First-principles data

1. NbMoS3Se (P3m1), -1.5% uniaxial strain along [11-20]: GFN1-xTB (tight binding) (remark: doubtful: it relaxed to a cell whose proportions differ from the given one's by over 8%; without LO-TO splitting) highest-frequency Γ mode without LO–TO splitting 367 cm⁻¹
2. ordered HfSi0.5Ge1.5N4 (C2/m): HSE12s+SOC calculated electronic band gap 1.48 eV
3. iridium aluminum oxide IrAlO4 (Cmmm): r2SCAN (remark: doubtful) λ 0.145, average distance an electron travels between collisions at 300 K 11.02 nm
4. lanthanum nickel aluminum germanide LaNiAl4Ge2 (R-3m), +2% (0001) biaxial strain, out-of-plane dimension fixed: v2-sregTM DOS within ~0.2 eV of E_F 0.235 states/eV per atom
5. Ti4PtLi (P4/mmm): r2SCAN+SOC ΔE_f -0.26 eV atom⁻¹
6. TiTaMoAl (F-43m): SCAN (remark: doubtful) Fermi velocity averaged over the Fermi surface 2.102 10⁵ m/s
7. HfScZn2 intermetallic (Fm-3m), at the lattice parameters of HfTiZn2: LDA DOS within ~0.2 eV of E_F 0.920 states/eV per atom, Fermi velocity averaged over the Fermi surface 2.545 10⁵ m/s
8. stannous sulfide (SnS) (Pnma), uniaxial strain ∥ [001]: +2.4%, transverse dimensions constant: RS-DDH calculated electronic band gap 0.94 eV [measured: unstrained SnS (Pnma): band gap 1.06 eV (single crystal, 300 K, indirect, XPS and IPES)]